RbMnBrCl3 (space group R3, no. 146) by r2SCAN => formation energy per atom -1.6 eV/atom
CCl4 (space group I-42m, no. 121) by PBE+D3 => density ρ 1.95 g/cc
Ba3P14 (space group P3) by r²SCAN+rVV10 => density ρ 3.22 g/cc, cohesive energy per atom 3.83 eV/atom
Cu2GeTe3 (space group Imm2) by r²SCAN+rVV10 => elastic shear modulus 25 GPa, elastic modulus 66 GPa